Simulation summary

Task: estimate the DFT-LDA result for Se4SnZr (space group P2/m).
Answer: N(E) within ~0.2 eV of EF 0.258 states/eV per atom

Task: estimate the GGA-PBEsol result for the (11-20) surface of HfTaNbC3 (space group P3m1) (4.8 Å film).
Answer: N(E) within ~0.2 eV of EF 0.601 states/eV per atom

Q: What does GGA-PBEsol give for TaSb2 (space group C2/m)?
A: The N(E) within ~0.2 eV of EF is 0.135 states/eV per atom.

Task: estimate the GGA-PBEsol result for the (010) surface of FeCoB2 (space group Pmc21) (7.8 Å film).
Answer: N(E) within ~0.2 eV of EF 0.778 states/eV per atom, spin polarization P close to the Fermi level -36.09 % and largest atomic spin magnetic moment 2.114 Bohr magnetons

Q: What does GGA-PBE give for the (100) surface plane of GeMoSi (space group I4mm) (film 4.9 angstroms in thickness)?
A: The N(E) within ~0.2 eV of EF is 0.558 states/eV per atom.

Task: estimate the r2SCAN meta-GGA result for the (11-20) surface plane of In2NSb (space group R3m) (film 7.8 angstroms in thickness).
Answer: N(E) within ~0.2 eV of EF 0.134 states/eV per atom

Q: What does GGA-PBE give for a (001)-oriented film of titanium carbide (TiC) (~9 Å thick, outermost Ti replaced by Mo)?
A: The N(E) within ~0.2 eV of EF is 0.546 states/eV per atom.

Q: What does GGA-PBE give for the (10-10) surface plane of δ′-niobium nitride (film 5.1 angstroms in thickness)?
A: The N(E) within ~0.2 eV of EF is 0.781 states/eV per atom.

Task: estimate the DFT-LDA result for the (11-20) surface of LiIr (space group P-6m2) (4.0 Å film).
Answer: N(E) within ~0.2 eV of EF 1.103 states/eV per atom

Task: estimate the GGA-PBE result for CrRu2Si (space group Fm-3m) (remark: not the ground state).
Answer: N(E) within ~0.2 eV of EF 0.239 states/eV per atom, average Fermi velocity 1.234 10⁵ m/s, spin polarization P close to the Fermi level 94.17 % and largest atomic spin magnetic moment 2.061 Bohr magnetons

Q: What does GGA-PBE give for the (001) surface plane of CrB-type calcium monosilicide (space group Cmcm) (film 9.7 angstroms in thickness) (remark: doubtful)?
A: The N(E) within ~0.2 eV of EF is 0.248 states/eV per atom.

Task: estimate the GGA-PBEsol result for the (10-10) surface plane of N3NbTa2 (space group P-62c) (film 9.0 angstroms in thickness).
Answer: N(E) within ~0.2 eV of EF 0.522 states/eV per atom

Task: estimate the GGA-PBE result for a sheet of TiS2 (space group P-3m1) (3 layers) (remark: doubtful).
Answer: N(E) within ~0.2 eV of EF 0.146 states/eV per atom

Q: What does GGA-PBE give for the (11-20) surface plane of Al2Ni (space group P-3m1) (film 7.0 angstroms in thickness) (remark: doubtful: the k-mesh, or the interpolation on it, may be too coarse)?
A: The N(E) within ~0.2 eV of EF is 0.575 states/eV per atom.

Task: estimate the GGA-PBEsol result for CoFe2Pd (space group P4/mmm).
Answer: N(E) within ~0.2 eV of EF 0.727 states/eV per atom, average Fermi velocity 3.384 10⁵ m/s, spin polarization P close to the Fermi level -59.45 %, largest atomic spin magnetic moment 2.796 Bohr magnetons, arithmetic mean of the Voigt and Reuss shear moduli 80.33 GPa and modulus of elasticity (Hill average) 211.7 GPa

Task: estimate the DFT-LDA result for a (100) film of VO2 (about 9 Å thick, with S for the outermost O).
Answer: N(E) within ~0.2 eV of EF 0.513 states/eV per atom, spin polarization P close to the Fermi level 51.17 % and largest atomic spin magnetic moment 0.965 Bohr magnetons